MgCd₂Se₃(110) surface (space group Cmc2₁, orthorhombic) by r2SCAN+rVV10 => surface energy 0.48 J/m²
Ta₂AlC (space group R-3m, rhombohedral) by r²SCAN => density 11.11 g/cm³, cohesive energy 7.30 eV/atom, states at Fermi level 0.329 per eV per atom [expt.: Ta2AlC (P63/mmc): density = 11.82 g/cm³]
Ti₃Au₂B₄(0001) surface (space group P-3m1, trigonal) by r²SCAN (remark: on (0001), O next to Au, H to Ti) => energy of H2O's fragments side by side in r2SCAN 0.75 eV
Zr3Ta2Ga3C (space group P63/mcm) by r²SCAN => phonon-limited resistivity at 300 K along the best direction in r2SCAN 48.37 μΩ cm, ratio of the highest to the lowest resistivity by direction in r2SCAN 2.29, phonon-limited resistivity at 77 K by Ziman's formula in r2SCAN 12.67 μΩ cm, rise of the phonon-limited resistivity with temperature at 300 K in r2SCAN 0.370 % per K, Drude lifetime of the electrons at 300 K in r2SCAN 7.5 fs, plasma energy in r2SCAN 2.91 eV
CaAl₂SiO₆ (space group C2, monoclinic) by r2SCAN+U, at the ground state's structure => estimated depth of Ce³⁺'s 5d level below the conduction band 1.05 eV
Y₂RuO₆ (space group P2₁/c, monoclinic) by HSE => computed band gap 1.25 eV
K₄HgCdTe₂ (space group R-3m, rhombohedral) by r2SCAN+rVV10 => density 4.32 g/cm³, energy above competing phases 100 meV/atom, cohesive energy 2.16 eV/atom
Fe₂Co(102) surface (space group P4/mmm, tetragonal) by r²SCAN => work function 4.46 eV
Nb₁₂Si₁₁B (space group Amm2, orthorhombic) by a learned potential, on a structure that the potential relaxed and DFT didn't => volume by a learned potential, on a structure that it relaxed and DFT didn't 14.88 Å³ per atom, formation energy by a learned potential, on a structure that it relaxed and DFT didn't -0.580 eV per atom, energy above rivals by a learned potential, on a structure that it relaxed and DFT didn't 88 meV per atom
Li₃Ta₈Ir₈Al₃Sn₅ (space group Cm, monoclinic) by r²SCAN => density 12.99 g/cm³, energy above competing phases 20 meV/atom, cohesive energy 6.30 eV/atom
MoB₂O₆ (space group C2, monoclinic) by r²SCAN => density 3.14 g/cm³, energy above competing phases 63 meV/atom, cohesive energy 6.17 eV/atom
Zr13Pd11Cu2Pb13 (space group P1) by r²SCAN => bulk modulus 116 GPa
Nb₆As₂S₇ (space group P-62m, hexagonal) by B3LYP => computed band gap 0.00 eV
Ba₃GeO₅(101) surface (space group P4/ncc, tetragonal) by r²SCAN => adsorption energy of whole H2 in r2SCAN -0.14 eV
Al₇As₃S₆ (space group F222, orthorhombic) by r2SCAN+rVV10 => volume 21.8 Å³ per atom
Hf₂TaWC₄ (space group P6₃/mmc, hexagonal) by GGA-PBEsol => net moment 0.00 μB per atom